Computed values

Calculations on Ag5Al2 (space group No. 139) (under 5 GPa pressure) with optB88-vdW yield an average volume per atom of 16.2 A^3/atom.
With DFT (LDA), we obtain for spinel magnesium orthogermanate an electron effective mass of 0.33 m₀.